Simulation summary

Task: estimate the DFT (r2SCAN) result for orthorhombic Ag2Ir2Y5 (Cmce).
Answer: mean Bader charge on yttrium atoms 1.59 e, mean Bader charge on iridium atoms -2.35 e and mean Bader charge on silver atoms -1.62 e

Q: What does DFT (r2SCAN) give for orthorhombic In5Rh6Cr (Cmmm)?
A: The mean Bader charge on chromium atoms is 0.90 e, the mean Bader charge on rhodium atoms is -0.71 e and the mean Bader charge on indium atoms is 0.68 e.

Task: estimate the DFT (r2SCAN) result for Rb2Be2Si6O15 (Cmc21).
Answer: mean Bader charge on rubidium atoms 0.89 e, mean Bader charge on beryllium atoms 1.77 e, mean Bader charge on silicon atoms 3.35 e and mean Bader charge on oxygen atoms -1.69 e

Task: estimate the DFT (r2SCAN) result for tetragonal AlTi2ScN (P4/mmm).
Answer: mean Bader charge on scandium atoms 1.43 e, mean Bader charge on titanium atoms 1.12 e, mean Bader charge on aluminum atoms -1.61 e and mean Bader charge on nitrogen atoms -2.06 e